Calculated properties

| Formula | Space group | System | experiment | Method | Calculated width of the largest electronic gap close to E_F [eV] | Calculated energy gap between occupied and unoccupied states [eV] |
|---|---|---|---|---|---|---|
| SiSeS | Pban | - | - | HSEsol | 2.841 | 2.841 |
| ζ-Nb2O5 | - | Cl substitutional on O (next to 3 Nb), 1 in 20 | undoped Nb2O5 (phase not stated): band gap 3.4 eV (approximate) | GGA-PBEsol | 2.408 | 0.000 |